C on O's site with added F near the interface of amorphous SiO2 on amorphous InGaZnO4 (model 2) (6.6 Å into the amorphous InGaZnO4 from interface 1) was studied in HSE06 (remark: one site in one model; includes a wider rearrangement of the stack; an unsure charge correction; not checked against measurements), where its defect passivation energy, F<sub>2</sub> molecule reference, mid-gap Fermi level of amorphous InGaZnO<sub>4</sub> (negative = energy released) equals -1.73 eV and its ΔE<sub>pass</sub> for HF → passivated defect + 1/2 H<sub>2</sub>, E<sub>F</sub> at midgap of a-InGaZnO<sub>4</sub> (negative = exothermic) equals 1.17 eV. Within r²SCAN on HSE06 geometries, Cu on Zn's site next to Mg on Zn's site in wurtzite ZnO in P63mc (charge +1, spin 1, about C1 symmetry, nucleus: O with 1 Cu at 1.89 Å and 3 Zn at 1.99 to 2.04 Å, 1.89 Å from the atom with the most spin) (remark: in a test radical the isotropic part was over 25% off the all-electron value) is found to have an isotropic hyperfine parameter a for ¹⁷O of -14.3 MHz and an electron–nuclear dipolar coupling constant T for ¹⁷O (A∥ = A<sub>iso</sub> + 2T) of -7.79 MHz. A Re dopant on an Al site in corundum (Al<sub>2</sub>O<sub>3</sub>) (charge +2, spin 1, about C1 symmetry, nucleus: Al with 6 O at 1.84 to 1.96 Å, 3.33 Å from the atom with the most spin, the higher in axial coupling's size of 2 such) was studied in DD-PBE0 on HSE06 geometries (remark: the isotropic part lacks core polarization), where its isotropic ²⁷Al HFCC equals 8.44 MHz and its ²⁷Al anisotropic hyperfine constant b (A∥ = a + 2b) equals 1.09 MHz. The band of the rock of CH3 bonded to Si (the 3rd highest in wavenumber of 4 such; one mode per cell) at the reacting site after the step N-H* + SiMe3(NMe2) → N-SiMe3* + HNMe2 on amorphous Si<sub>3</sub>N<sub>4</sub> slab bearing 4.3 NH<sub>2</sub> and 4.3 NH per square nanometer of surface (computational cell 1.2 nm² in area) was studied in PBEsol (remark: such values missed their lab check in r2SCAN+rVV10; one small patch, and a learned potential made the glass; the product may have lower forms), where its harmonic normal-mode frequency equals 731 1/cm. Within ωB97M-V/C-PCM//B3LYP-D4, the aqueous cleavage of the Si-O bond of SiF-O at a bridgehead of the cage Si(OSiH2O)3SiH (a cluster model of SiO2) by HF2⁻ (associative pathway, 3 additional explicit waters, etchant concentration 1 mol/L) (remark: this method missed its lab check; the change with temperature is unreliable) is found to have a log10 of the pseudo-first-order Eyring rate constant per bond in s⁻¹ at 80 °C and 1 mol/L etchant of 4.0. Within LAK on r²SCAN geometries, an O atom (bonded to 1 Ga and 3 Zn; 2.80 Å from the defect) at an O vacancy holding two H (charge +2; as one H on metal and a hydroxyl; the missing O was bonded to 1 Ga and 3 Zn; nearest metals Ga at 1.7 Å, Zn at 2.1 Å, Zn at 2.1 Å, Zn at 2.3 Å and Zn at 3.4 Å) in amorphous gallium-zinc oxide (1:5 Ga:Zn) (remark: such values missed their lab check; a learned potential made the glass) is found to have a NQCC C_Q for ¹⁷O of 1.80 MHz. A free-standing 0.48 nm thick (10-10) film of Re in P63/mmc (4 atomic layers, both faces Re-terminated and cut 0.80 Å above the next layer, 300 K, current along [1-210]) was studied in PBEsol on rescaled r²SCAN geometries (remark: not checked against measurements), where its width-normalised ballistic conductance for a chemical potential shift of -0.2 eV equals 9.46 G₀/nm, its width-normalised ballistic conductance for a chemical potential shift of -0.1 eV equals 9.66 G₀/nm, its width-normalised ballistic conductance for a chemical potential shift of +0.1 eV equals 9.32 G₀/nm and its width-normalised ballistic conductance for a chemical potential shift of +0.2 eV equals 9.00 G₀/nm. Within r²SCAN+rVV10//rev-vdW-DF2, AlClI<sub>2</sub> on Al-terminated Ni<sub>2</sub>Al<sub>3</sub>(10-11) (remark: the same calculation in rev-vdW-DF2 missed its lab check) is found to have a chemisorption or physisorption energy (negative if bound) of -2.94 eV and a formation energy taking Al(s), HCl(g), HI(g) and H<sub>2</sub>(g) as the reference states of -5.87 eV. Na migration by the interstitial mechanism in Ta2AlC in P63/mmc was studied in r2SCAN, where its m_Na at the TS equals 0 μ_B, its V<sub>rel</sub> (saddle point) equals 16.5 Å^3, its d<sub>min</sub>(Na-Al) at the TS equals 2.40 Å and its d<sub>min</sub>(Na-Ta) at the TS equals 2.65 Å. A Mn dopant on a Si site in zinc-blende CSi (μ<sub>tot</sub>(q = +1) = 2 μB, μ<sub>tot</sub>(q = 0) = 3 μB) was studied in HSE06 (remark: such values missed their lab check), where its lattice relaxation energy in charge state +1, starting from the relaxed structure of charge state 0 equals 0.35 eV, its Huang-Rhys parameter for charge state +1, from the relaxed geometry of charge state 0 equals 5.4, its accepting-mode phonon energy ħΩ for charge state +1, along the +1/0 configuration coordinate equals 57 meV, its lattice relaxation energy in charge state 0, starting from the relaxed structure of charge state +1 equals 0.40 eV, its Huang-Rhys parameter for charge state 0, from the relaxed geometry of charge state +1 equals 5.8 and its accepting-mode phonon energy ħΩ for charge state 0, along the +1/0 configuration coordinate equals 61 meV. A Cd dopant on a Ba site in rhombohedral BaO<sub>3</sub>Ti in R3m was studied in r2SCAN, where its Bader charge of the Cd atom in charge state +2 equals 1.38 e and its Bader charge of the Cd atom in charge state 0 equals 1.36 e. Within r2SCAN, an H atom (neighbours Zn at 1.66 Å (which has 3 O), Zn at 1.69 Å (3 O); nearest O at 2.62 and 2.68 Å) at an O vacancy holding two H (charge 0; as two H on metals; the missing O was bonded to 1 Ga and 3 Zn; nearest metals Ga at 1.7 Å, Zn at 2.2 Å, Zn at 2.4 Å, Zn at 2.5 Å and Zn at 3.3 Å) in amorphous gallium-zinc oxide (1:2 Ga:Zn) (remark: such values missed their lab check, which had only other elements; a learned potential made the glass; includes a lasting rearrangement of the glass) is found to have a ²H QCC (C_Q) of -0.043 MHz and an EFG asymmetry parameter η of 0.80. gaseous B(CH3)2(NH2) was studied in ωB97X-D3(BJ), where its total dipole moment equals 1.16 D. hydrogen-doped In<sub>2</sub>O<sub>3</sub> (Ia-3) containing 4.8×10²⁰ cm⁻³ of substitutional H_O (1.04% of that sublattice) (without spin-orbit coupling, periodic arrangement of neutral dopant atoms, undoped bulk r2SCAN cell dimensions) was studied in r2SCAN (remark: not checked against measurements), where its free electrons per dopant equals 1. The reaction Si-H + CH3OH → Si-OCH3 + H2 of one molecule with one Si-H bond in a-Si:H with C_H = 10 at.% (simulation cell: H<sub>12</sub>Si<sub>108</sub>) (at one representative 1.5 Å bond, attacked Si with bond lengths Si–H 1.50 Å and Si–Si 2.38, 2.39 and 2.41 Å, leaving H bonded to 1 Si) was studied in transition-state theory on r²SCAN+rVV10 (remark: not checked against measurements; a learned potential made the glass; may be several orders of magnitude too high; no tunnelling or back reaction), where its decadic logarithm of the rate coefficient in s⁻¹ for a molecule in the site neighbouring the bond at 25 °C equals -28.4. P hopping along the Rh/TiN coincidence interface (Rh(111) ∥ TiN(111), N-terminated) (16:13 lattice match, 13.9° rotation, strains of -0.4% and -0.4% in TiN) was studied in PBEsol (remark: the same calculation in r2SCAN missed its lab check; an idealized interface), where its E<sub>m</sub>(P_Rh–V_Rh) along [-101] equals 0.81 eV and its E<sub>m</sub>(P_Rh–V_Rh) along [1-21] equals 0.81 eV. the elementary step MoO<sub>2</sub>Cl<sub>2</sub>* → MoO<sub>2</sub>Cl* + Cl* on CO-covered Mo(110) with 7.1 preadsorbed CO per nm² (slab area 1.12 × 10⁻¹⁴ cm² per cell) was studied in rev-vdW-DF2, where its Mo-Cl bond length in the transition state (breaking bond) equals 3.40 Å, its magnitude of the imaginary frequency at the transition state in the rigid-slab approximation equals 54 1/cm, its Bader charge on the adsorbate in the transition state (net) equals -2.08 e and its zero-point energy contribution to the forward activation barrier equals -0.01 eV. Within RPBE, a regular Si-O bond near the interface of amorphous SiO2 on β-Ga2O3(-201) (1.7 Å into the amorphous SiO2 from interface 1, total charge 0, reaction: Si-O + a free H atom → Si• + H-O) (remark: one path at one site in one model; the bonds that change differ from those named; an end point may not be fully relaxed; a higher saddle may be missing; more than one step, with one saddle converged; the path dips below its start; the reactants have a lower arrangement; not checked against measurements) is found to have an E<sub>a</sub>,fwd of 0.44 eV. Within r²SCAN+rVV10, a 4-atom Al cluster on TiN(111), with a full layer of F in the places of the next N (lowest heaped or upright form) (remark: an idealized termination) is found to have a shortest Al-Al bond length in the cluster of 2.51 Å, a shortest distance to a surface F atom of 1.88 Å, a net atomic charge summed over the cluster, Bader method of 0.52 e, a sum of the Hirshfeld spin moments of the cluster atoms of 0.4 μ_B and a cluster–support adhesion energy, E<sub>adh</sub> (gas-phase cluster fixed in the adsorbed geometry as reference, positive for binding) of 0.52 eV. The reaction Zr-O + H2S → Zr-SH + H-O of one molecule with one Zr-O bond in amorphous ZrO2 (at one 2.23 Å bond picked for a low transition state, with the attacked Zr bonded to 6 O, and the leaving O to 4 Zr at angles of 96°, 100° and 121° to the bond, at the transition state) was studied in r²SCAN+rVV10 (remark: a learned potential made the glass; other bonds change too; the attacked bond doesn't fully break), where its imaginary-mode wavenumber with the rest of the host held rigid equals 370 1/cm, its Zr–O distance for the scissile bond (attacked to departing atom) equals 2.42 Å, its r(Zr_attacked–S_molecule) equals 2.86 Å, its separation of the migrating hydrogen from the molecule-derived sulfur equals 1.49 Å and its O···H distance (leaving atom to transferred atom) equals 1.50 Å. The etch step (*C)2(*CH)CH + CH3(g) → (*C)2(*CH)C• + CH4(g) (CH3• taking H) on diamond(100)-(2×1), with one H on each dimer atom (simulation box with 1.01 nm² in-plane area) was studied in r²SCAN+rVV10 (remark: this method missed its lab check on barriers; semilocal DFT tends to lower or remove radicals' barriers), where its E<sub>a</sub> (from the adsorbed state) equals 0.42 eV, its transition-state energy relative to the separated reactants equals 0.30 eV and its activation energy of the reverse reaction starting from the adsorbed products equals 0.54 eV. Within r2SCAN, Si on La's site next to interstitial H in hexagonal La2O3 in P-3m1 (charge -2, C1 symmetry, atom: the defect's Si, with 3 O and 1 La as neighbours) (remark: the structure may be metastable in r2SCAN) is found to have a largest eigenvalue of the on-site force-constant matrix (all other atoms held fixed) of 25.1 eV/Å², a self-force constant along the middle principal axis with the rest of the lattice frozen of 22.6 eV/Å² and an on-site force constant along the softest direction (all other atoms fixed) of 13.3 eV/Å². A Mn dopant on an Y site in cubic O<sub>3</sub>Y<sub>2</sub> (6-fold O-coordinated Y site, mean distance 2.28 Å, total magnetic moment 4 μB for q = +2 and 3 μB for q = +1) was studied in HSE06 (remark: the same atoms are lower as another defect), where its total mass-weighted distortion ΔQ (+2/+1) equals 2.87 amu^½ Å and its maximum displacement of any atom between the q = +2 and q = +1 geometries equals 0.20 Å. the gas-phase proton-transfer ligand exchange between VOCl3 and (CH3)2NNH2 forming VO(CH3N(CH3)NH)Cl2 + HCl was studied in CCSD(T)//ωB97X-D3(BJ) (remark: the same calculation in ωB97M-V missed its lab check on activation energies; its basis overbinds saddles with such heavy atoms, so the barrier is probably too low), where its singlet TS enthalpy relative to isolated reactants (T = 298 K) equals -20.7 kJ mol⁻¹. CH<sub>3</sub>* → CH<sub>2</sub>* + H* over the clean Al-terminated D023-ZrAl<sub>3</sub>(110) surface was studied in harmonic transition-state theory on rev-vdW-DF2 (remark: this method missed its lab check on barriers), where its log10(k<sub>f</sub>/s⁻¹) at 200 °C equals -0.1, its log10(k<sub>f</sub>/s⁻¹) at 300 °C equals 2.0, its log10(k<sub>f</sub>/s⁻¹) at 400 °C equals 3.5 and its log₁₀(k_−1/s⁻¹), reverse step, per site with θ = 1 for each reacting adsorbate, T = 300 °C equals 0.6. Within PBEsol ΔSCF on HSE06+D3(BJ) geometries, an O atom (bonded to 2 Hf at 1.89 to 2.07 Å with an angle of 144°; 0.0 Å from the defect's centre; 2.0 Å into the amorphous HfO2 from the interface) at an O dangling bond (backed by one Hf) (charge -1; 2.0 Å into the amorphous HfO2 from the interface) in a stack of HfO<sub>2</sub> (amorphous) on WS<sub>2</sub> (monolayer) (remark: atoms' shifts narrowly missed their lab check; one small model of the interface) is found to have an O 1s binding energy shift with respect to the same atom without the defect of -1.37 eV, an initial-state contribution to the O 1s core-level shift relative to the same atom without the defect of -0.71 eV and a ΔE<sub>B</sub>^final(O 1s), screening term only, vs. the same atom without the defect of -0.66 eV. The band of the skeletal bend at N bonded to two C and two Ru (mixed with the antisymmetric Ru-N stretch of N bonded to two C and two Ru; the lower in wavenumber of 2 such; one mode per cell) at the reacting site after the step SiMe3(NMe2) → SiMe3* + NMe2* on (2×2)-O/Ru(0001), 0.25 ML in hcp hollow sites (computational cell 1.0 nm² in area) was studied in r²SCAN+rVV10 (remark: such values missed their lab check in r2SCAN+rVV10; the product may have lower forms), where its harmonic normal-mode frequency equals 436 1/cm and its harmonic band position after H → D exchange equals 392 1/cm. Within r²SCAN molecular dynamics, the recoil ejection of AlBr2 from the surface of initially bare Al(111), then modified (added Br: 4.8 per nm²) (kick along the outward normal to the group AlBr2 as a whole, which has 1 Al-Al and 1 Al-Br bonds to the surface and whose Al lies 0.98 Å below the highest atom, 0.83 nm² cell at 0 K) (remark: not checked against measurements) is found to have an estimated outward kinetic energy of the ejected AlBr<sub>3</sub> after a recoil of 4.764 eV of 0.04 eV. an O vacancy with added H near the Al<sub>2</sub>SiO<sub>5</sub>/GaN(0001) interface (1.1 Å into amorphous Al<sub>2</sub>SiO<sub>5</sub> from interface 2 (N face, (000-1), of GaN)) was studied in HSE06 (remark: one site in one model; not checked against measurements), where its H binding energy at fixed charge state q = +1 (free-atom reference, positive = bound) equals 3.66 eV and its energy cost of removing the bound H as a free atom with E<sub>F</sub> at the conduction band edge of GaN equals 2.27 eV. the reaction CF4* → CF3* + F* on Ir(100) was studied in RPBE//rev-vdW-DF2, where its activation energy from the adsorbed reactant equals 2.07 eV and its apparent activation barrier, referenced to the gas-phase reactant equals 2.14 eV. a Ge dangling bond (backed by two Ge and one Si) with N in place of the Ge near the interface of SiO2 on relaxed Si0.25Ge0.75(001) (in the Si<sub>0.25</sub>Ge<sub>0.75</sub>, 0.5 Å away from interface 2) was studied in HSE06 (remark: one site in one model), where its M<sub>tot</sub> (spin) for charge state -1 equals 1 μ_B, its nearest-neighbour distance of the N atom (N–Si), q = -1 equals 1.752 Å, its IAO atomic charge of N for the defect in charge state -1 equals -0.97 e and its max. Hirshfeld spin per atom (Ge, q = -1) equals 0.18 μ_B. polar orthorhombic Hf<sub>0.5</sub>Zr<sub>0.5</sub>O<sub>2</sub> (space group 29) with cation-site Sc at 12.5% and compensating O vacancies on 3.12% of the O sublattice (in-plane lattice fixed to the polar phase's (111) plane at -2% biaxial strain, most stable orientation of this phase, one Hf<sub>14</sub>Zr<sub>14</sub>Sc<sub>4</sub>O<sub>62</sub> special quasirandom structure) was studied in r2SCAN (remark: not checked against measurements; the best-oriented polar phase is strongly distorted), where its minimum pseudocubic lattice parameter equals 5.042 Å, its intermediate pseudocubic lattice constant equals 5.071 Å and its longest pseudocubic axis equals 5.182 Å.